DFT results

cubic C [Fd-3m, cubic], single vacancy paired with a H interstitial, charge 0, spin 3/2, about C3v symmetry, nucleus: C with 4 C at 1.53 to 1.55 Å, 2.39 Å from the atom with the most spin, mean of 9 alike
functional: r2SCAN on HSE06 geometries
remark: a state with opposed spins is lower; not HSE06's ground state; in a test radical the isotropic part was over 25% off the all-electron value
isotropic ¹³C hyperfine coupling constant: 13.3 MHz
¹³C anisotropic hyperfine parameter b (A∥ = a + 2b): 1.99 MHz